Relaxed structures from a DFT study of aniline adsorbed on GaN(0001), with three F for every four top Ga atoms

They can include metastable forms and reference structures, such as a clean host or a free molecule. Learned potentials proposed many of the starting structures, and made any amorphous part.

A slab (C6F9Ga48H16N49), relaxed in r2SCAN+rVV10 with the first 57 atoms held:
128
Lattice="11.0056 0 0 -5.5028 9.5311 0 0 0 32" pbc="T T F"
H 1.827 0.012 5
H -0.903 1.589 5
H 1.827 3.165 5
H 7.33 3.189 5
H 4.599 4.766 5
H 7.33 6.342 5
H 1.827 6.366 5
H -0.903 7.943 5
H 1.827 9.519 5
N 7.339 0.003 6.02
N 4.586 1.589 5.953
N 10.085 1.589 6.02
N 1.836 3.18 6.02
N 7.339 3.174 6.02
N -0.917 4.766 5.953
N 4.582 4.766 6.02
N -3.667 6.357 6.02
N 1.836 6.351 6.02
N -0.921 7.943 6.02
N 4.586 7.943 5.953
N -3.667 9.528 6.02
Ga 3.708 0.068 6.603
Ga 0.917 1.589 6.64
Ga 6.341 1.589 6.603
Ga 3.708 3.109 6.603
Ga -1.795 3.245 6.603
Ga 0.839 4.766 6.603
Ga 6.42 4.766 6.64
Ga -1.795 6.286 6.603
Ga 3.708 6.422 6.603
Ga 0.917 7.943 6.64
Ga 6.341 7.943 6.603
Ga 3.708 9.463 6.603
N 3.668 0 8.559
N 9.171 0 8.559
N 0.917 1.589 8.559
N 6.42 1.589 8.559
N -1.834 3.177 8.559
N 3.668 3.177 8.559
N 0.917 4.766 8.559
N 6.42 4.766 8.559
N -1.834 6.354 8.559
N 3.668 6.354 8.559
N -4.586 7.943 8.559
N 0.917 7.943 8.559
Ga 1.834 0 9.197
Ga 7.337 0 9.197
Ga -0.917 1.589 9.197
Ga 4.586 1.589 9.197
Ga 1.834 3.177 9.197
Ga 7.337 3.177 9.197
Ga -0.917 4.766 9.197
Ga 4.586 4.766 9.197
Ga -3.668 6.354 9.197
Ga 1.834 6.354 9.197
Ga -0.917 7.943 9.197
Ga 4.586 7.943 9.197
N 7.343 0.005 11.141
N 4.589 1.595 11.137
N 7.334 3.184 11.142
N -0.917 4.764 11.141
N 4.578 4.763 11.141
N 7.33 6.342 11.125
N 1.829 6.36 11.141
N -0.903 7.943 11.125
N 4.579 7.943 11.138
N -3.668 9.53 11.147
N -0.903 1.59 11.151
N 1.826 3.165 11.151
Ga 9.176 0.001 11.792
Ga 0.924 1.575 11.808
Ga 6.421 1.592 11.796
Ga 3.665 3.173 11.791
Ga 9.166 3.177 11.774
Ga 0.92 4.77 11.774
Ga 6.407 4.768 11.808
Ga -1.841 6.367 11.761
Ga 3.664 6.355 11.796
Ga 6.416 7.924 11.776
Ga 0.922 7.955 11.808
Ga -1.816 9.526 11.775
N 9.196 0.021 13.744
N 6.42 1.603 13.731
N -1.837 3.184 13.732
N 3.638 3.166 13.744
N 0.913 4.769 13.731
N 6.385 4.772 13.745
N -1.846 6.375 13.682
N 3.655 6.362 13.732
N 6.413 7.909 13.697
N 0.93 7.975 13.746
N -1.801 9.52 13.696
N 0.932 1.561 13.823
Ga -0.926 1.604 14.336
Ga 1.825 3.19 14.334
Ga -0.944 4.812 14.257
Ga -3.621 9.45 14.333
Ga 7.344 0.026 14.398
Ga 4.588 1.577 14.362
Ga 7.3 3.194 14.372
Ga 4.559 4.773 14.398
Ga -3.67 6.356 14.396
Ga 1.837 6.392 14.372
Ga -0.918 7.946 14.396
Ga 4.594 7.935 14.362
F -3.307 8.914 15.988
F 7.637 0.222 16.126
F 4.535 1.501 16.12
F 7.48 3.245 16.135
F 4.24 4.619 16.126
F -3.373 5.998 16.102
F 1.693 6.243 16.135
F -0.753 7.516 16.103
F 4.689 7.937 16.12
N -0.836 4.647 16.269
C -0.151 3.436 16.565
H -1.815 4.673 16.588
H -0.347 5.499 16.577
C -0.872 2.229 16.681
H 9.043 2.247 16.666
C 1.254 3.429 16.687
H 1.803 4.372 16.678
C -0.21 1.095 17.201
C 1.879 2.273 17.206
H 10.218 0.191 17.356
H 2.951 2.297 17.363
C 1.142 1.137 17.512
H 1.624 0.28 17.954

A slab (C6F9Ga48H16N49), relaxed in r2SCAN+rVV10 with the first 57 atoms held:
128
Lattice="11.0056 0 0 -5.5028 9.5311 0 0 0 32" pbc="T T F"
H 1.827 0.012 5
H -0.903 1.589 5
H 1.827 3.165 5
H 7.33 3.189 5
H 4.599 4.766 5
H 7.33 6.342 5
H 1.827 6.366 5
H -0.903 7.943 5
H 1.827 9.519 5
N 7.339 0.003 6.02
N 4.586 1.589 5.953
N 10.085 1.589 6.02
N 1.836 3.18 6.02
N 7.339 3.174 6.02
N -0.917 4.766 5.953
N 4.582 4.766 6.02
N -3.667 6.357 6.02
N 1.836 6.351 6.02
N -0.921 7.943 6.02
N 4.586 7.943 5.953
N -3.667 9.528 6.02
Ga 3.708 0.068 6.603
Ga 0.917 1.589 6.64
Ga 6.341 1.589 6.603
Ga 3.708 3.109 6.603
Ga -1.795 3.245 6.603
Ga 0.839 4.766 6.603
Ga 6.42 4.766 6.64
Ga -1.795 6.286 6.603
Ga 3.708 6.422 6.603
Ga 0.917 7.943 6.64
Ga 6.341 7.943 6.603
Ga 3.708 9.463 6.603
N 3.668 0 8.559
N 9.171 0 8.559
N 0.917 1.589 8.559
N 6.42 1.589 8.559
N -1.834 3.177 8.559
N 3.668 3.177 8.559
N 0.917 4.766 8.559
N 6.42 4.766 8.559
N -1.834 6.354 8.559
N 3.668 6.354 8.559
N -4.586 7.943 8.559
N 0.917 7.943 8.559
Ga 1.834 0 9.197
Ga 7.337 0 9.197
Ga -0.917 1.589 9.197
Ga 4.586 1.589 9.197
Ga 1.834 3.177 9.197
Ga 7.337 3.177 9.197
Ga -0.917 4.766 9.197
Ga 4.586 4.766 9.197
Ga -3.668 6.354 9.197
Ga 1.834 6.354 9.197
Ga -0.917 7.943 9.197
Ga 4.586 7.943 9.197
N 1.837 0.008 11.136
N -0.912 1.599 11.141
N 4.588 1.579 11.143
N 1.838 3.177 11.142
N 7.34 3.174 11.136
N 4.582 4.755 11.125
N 1.832 6.357 11.139
N 7.332 6.353 11.147
N 4.58 7.953 11.127
N 1.838 9.529 11.141
N -0.922 4.777 11.153
N -0.919 7.933 11.151
Ga 9.18 0.011 11.801
Ga 0.92 1.592 11.802
Ga 6.422 1.586 11.796
Ga -1.836 3.182 11.792
Ga 3.676 3.167 11.802
Ga 0.919 4.761 11.773
Ga 6.406 4.753 11.782
Ga -1.849 6.355 11.803
Ga 3.683 6.355 11.76
Ga 0.92 7.949 11.78
Ga 6.406 7.956 11.776
Ga -1.836 9.527 11.792
N 9.194 0.029 13.74
N 0.931 1.597 13.736
N 6.433 1.583 13.731
N -1.829 3.209 13.744
N 3.689 3.151 13.742
N 6.395 4.743 13.7
N 0.922 4.769 13.731
N 3.692 6.354 13.681
N 0.925 7.942 13.736
N 6.394 7.966 13.697
N -1.829 9.499 13.745
N -1.865 6.357 13.819
Ga -0.902 4.769 14.331
Ga 1.889 6.354 14.259
Ga 7.244 6.355 14.334
Ga -0.9 7.943 14.338
Ga 7.371 0.025 14.371
Ga -0.898 1.608 14.399
Ga 4.605 1.571 14.395
Ga 1.866 3.157 14.373
Ga 7.326 3.181 14.365
Ga 4.588 4.765 14.395
Ga 4.587 7.944 14.392
Ga -3.679 9.527 14.365
F 6.628 6.351 15.991
F 4.625 1.222 16.124
F -0.874 1.956 16.127
F 7.29 3.264 16.124
F 1.807 3.36 16.135
F 4.133 4.836 16.102
F 4.129 7.865 16.099
F -3.724 9.443 16.123
F 1.824 9.379 16.135
N 1.69 6.343 16.27
H 2.181 5.491 16.578
C 0.299 6.358 16.566
H 2.205 7.176 16.59
H 0.127 4.198 16.68
C -0.412 5.146 16.689
C -0.383 7.588 16.681
H 0.182 8.521 16.665
C -1.725 5.187 17.209
C -1.694 7.585 17.203
H -2.243 4.249 17.367
H -2.186 8.539 17.358
C -2.337 6.395 17.515
H -3.319 6.409 17.959

A slab (F9Ga48H9N48), relaxed in r2SCAN+rVV10 with the first 57 atoms held:
114
Lattice="11.0056 0 0 -5.5028 9.5311 0 0 0 28" pbc="T T F"
H 1.827 0.012 5
H -0.903 1.589 5
H 1.827 3.165 5
H 7.33 3.189 5
H 4.599 4.766 5
H 7.33 6.342 5
H 1.827 6.366 5
H -0.903 7.943 5
H 1.827 9.519 5
N 7.339 0.003 6.02
N 4.586 1.589 5.953
N 10.085 1.589 6.02
N 1.836 3.18 6.02
N 7.339 3.174 6.02
N -0.917 4.766 5.953
N 4.582 4.766 6.02
N -3.667 6.357 6.02
N 1.836 6.351 6.02
N -0.921 7.943 6.02
N 4.586 7.943 5.953
N -3.667 9.528 6.02
Ga 3.708 0.068 6.603
Ga 0.917 1.589 6.64
Ga 6.341 1.589 6.603
Ga 3.708 3.109 6.603
Ga -1.795 3.245 6.603
Ga 0.839 4.766 6.603
Ga 6.42 4.766 6.64
Ga -1.795 6.286 6.603
Ga 3.708 6.422 6.603
Ga 0.917 7.943 6.64
Ga 6.341 7.943 6.603
Ga 3.708 9.463 6.603
N 3.668 0 8.559
N 9.171 0 8.559
N 0.917 1.589 8.559
N 6.42 1.589 8.559
N -1.834 3.177 8.559
N 3.668 3.177 8.559
N 0.917 4.766 8.559
N 6.42 4.766 8.559
N -1.834 6.354 8.559
N 3.668 6.354 8.559
N -4.586 7.943 8.559
N 0.917 7.943 8.559
Ga 1.834 0 9.197
Ga 7.337 0 9.197
Ga -0.917 1.589 9.197
Ga 4.586 1.589 9.197
Ga 1.834 3.177 9.197
Ga 7.337 3.177 9.197
Ga -0.917 4.766 9.197
Ga 4.586 4.766 9.197
Ga -3.668 6.354 9.197
Ga 1.834 6.354 9.197
Ga -0.917 7.943 9.197
Ga 4.586 7.943 9.197
N 7.363 3.184 11.109
N 4.584 4.728 11.12
N -0.911 4.781 11.142
N 1.813 6.343 11.12
N 7.316 6.366 11.119
N 4.592 7.927 11.142
N -0.919 7.981 11.121
N 1.861 9.524 11.109
N 1.827 0.005 11.194
N 4.586 1.589 11.157
N 10.084 1.589 11.174
N 1.828 3.173 11.194
Ga 6.452 1.589 11.729
Ga 6.425 4.753 11.734
Ga 3.657 6.319 11.717
Ga -1.845 6.39 11.716
Ga 0.922 7.956 11.735
Ga 3.674 0.016 11.85
Ga -1.83 3.207 11.807
Ga 0.906 4.776 11.838
Ga 6.409 7.933 11.838
Ga 3.674 9.502 11.806
Ga 0.898 1.59 11.866
Ga 3.674 3.162 11.851
N 6.545 1.588 13.614
N 6.439 4.731 13.635
N 3.617 6.227 13.61
N -1.885 6.48 13.609
N 0.936 7.979 13.636
N -1.816 3.274 13.772
N 0.878 4.814 13.834
N 6.382 7.895 13.834
N 3.688 9.433 13.77
N 3.695 0.035 13.851
N 0.85 1.59 13.866
N 3.697 3.14 13.851
Ga 9.95 1.588 14.349
Ga 4.664 4.764 14.339
Ga 7.338 6.266 14.315
Ga 1.835 6.443 14.314
Ga -0.839 7.943 14.337
Ga 7.33 0 14.392
Ga 4.8 1.587 14.424
Ga 1.82 3.196 14.438
Ga 7.327 3.178 14.388
Ga -1.008 4.965 14.382
Ga 4.495 7.743 14.383
Ga -3.684 9.514 14.437
F -2.75 5.115 15.646
F 2.753 7.601 15.644
F 5.815 0.165 15.664
F 8.637 1.582 15.737
F 5.819 3.019 15.663
F 5.192 6.092 15.665
F -0.313 6.619 15.666
F 1.842 3.387 16.195
F -3.672 9.337 16.196
